Calculated properties

| crystal | case | theory | length of the breaking Mo-Cl bond in the transition state [Å] | transition-state imaginary-mode wavenumber with immobile slab atoms, sign dropped [cm-1] | net Bader charge of the adsorbate at the transition state [e] | ΔZPE‡ (forward) [eV] |
|---|---|---|---|---|---|---|
| reaction MoCp2Cl2* → MoCp2Cl* + Cl* on Mo(110) precovered with 14.3 Zn per nm² | cell cross-section 1.75 nm^2 | rev-vdW-DF2 | 3.27 | 49 | -0.57 | -0.04 |